ordered HgTe0.25Se0.75 [Pm] by r2SCAN+D3(BJ) → E_form -0.19 eV/atom
Cu2AgC3N3S3 [Cm] by PBEsol → low-frequency dielectric constant 5.8